Computed values

With r²SCAN+rVV10, we obtain for RbZnP in P63/mmc a ρ of 3.92 g cm⁻³, an energy above the lowest-energy combination of other phases of -88 meV/atom and an energy of cohesion of 2.57 eV per atom.

With DFT (r2SCAN), we obtain for Nb₄CuBe in P4/mcc, tetragonal a ρ of 7.97 g cm⁻³, an energy above the lowest-energy combination of other phases of 42 meV/atom, an energy of cohesion of 5.60 eV per atom and an electronic density of states at the Fermi level N(E_F) of 0.71 per eV per atom.

With DFT (r2SCAN), we obtain for Na₂Mg(CO₃)₂ in P-3, trigonal a ρ of 2.52 g cm⁻³ and an energy of cohesion of 5.27 eV per atom. Experimentally, Na2Mg(CO3)2 (eitelite, R-3) has a density of 2.74 g/cm³.

With r²SCAN+rVV10, we obtain for cesium metaborate in R-3c, rhombohedral a ρ of 4.00 g cm⁻³, an energy above the lowest-energy combination of other phases of -40 meV/atom and an energy of cohesion of 5.66 eV per atom. Experimentally, CsBO2 (cubic) has a density of 3.7 g/cm³ (approximate).

Calculations on BiRhTe in P2₁3, cubic with DFT (r2SCAN) yield a ρ of 10.31 g cm⁻³, an energy above the lowest-energy combination of other phases of -73 meV/atom and an energy of cohesion of 3.75 eV per atom. Measurements on BiRhTe (pyrite type) find a density of 10.61 g/cm³ (298 K, X-ray density).

Calculations on NaMg₂As₂H in P3m1, trigonal with DFT (PBE) yield a ρ of 2.90 g cm⁻³, an energy above the lowest-energy combination of other phases of 55 meV/atom and an energy of cohesion of 2.49 eV per atom.

With DFT (r2SCAN), we obtain for AuCu3-type lanthanum tristannide a ρ of 7.43 g cm⁻³, an energy above the lowest-energy combination of other phases of 3 meV/atom, an energy of cohesion of 3.96 eV per atom and an electronic density of states at the Fermi level N(E_F) of 0.67 per eV per atom.

Calculations on Cs2HfSe3 in Cmcm with r²SCAN+rVV10 yield a ρ of 5.18 g cm⁻³, an energy above the lowest-energy combination of other phases of -70 meV/atom and an energy of cohesion of 4.35 eV per atom.

With r²SCAN+rVV10, we obtain for lanthanum dichloride in I4/mmm, tetragonal a ρ of 4.68 g cm⁻³, an energy above the lowest-energy combination of other phases of 50 meV/atom, an energy of cohesion of 4.80 eV per atom and an electronic density of states at the Fermi level N(E_F) of 0.30 per eV per atom.

Calculations on BaAlSi in P6₃/mmc, hexagonal with DFT (r2SCAN) yield a ρ of 3.83 g cm⁻³, an energy above the lowest-energy combination of other phases of -40 meV/atom, an energy of cohesion of 3.91 eV per atom and an electronic density of states at the Fermi level N(E_F) of 0.45 per eV per atom.

Calculations on NaAlSnSe₄ in I-4, tetragonal (no spin) with r²SCAN+rVV10 yield a ρ of 3.89 g cm⁻³ and an energy of cohesion of 3.55 eV per atom.

With r²SCAN+rVV10, we obtain for bismuthinite (bismuth sulfide) in Pnma, orthorhombic a ρ of 6.81 g cm⁻³, an energy above the lowest-energy combination of other phases of -83 meV/atom and an energy of cohesion of 3.32 eV per atom. As measured, Bi2S3 (Pnma) has a density of 6.8 g/cm³ (bismuthinite) and a cohesive energy of 1393.7 kJ/mol (298 K, standard enthalpy of atomisation).